1. formation of the OH⁻ fragment ion from gas-phase RhF₂(OH)⁻ by neutral loss of RhF₂: ωB97M-V//ωB97X-D3(BJ) (remark: not checked against measurements) reaction energy for dissociation at 0 K 3.35 eV
2. gas-phase bond cleavage in RuF₂Cl₂⁻ yielding RuFCl₂ + F⁻: ωB97M-V//ωB97X-D3(BJ) (remark: not checked against measurements) reaction energy for dissociation at 0 K 4.39 eV
3. gas-phase bond cleavage in TaCl₃I⁻ yielding TaCl₂I + Cl⁻: ωB97M-V//ωB97X-D3(BJ) (remark: not checked against measurements; a ground state's spin is unsure) reaction energy for dissociation at 0 K 2.97 eV
4. the gas-phase dissociation WF5(OiPr)⁺ → WF5 + OiPr⁺ (rearranged): ωB97M-V//ωB97X-D3(BJ) (remark: not checked against measurements; the ion is at best metastable) reaction energy for dissociation at 0 K -1.14 eV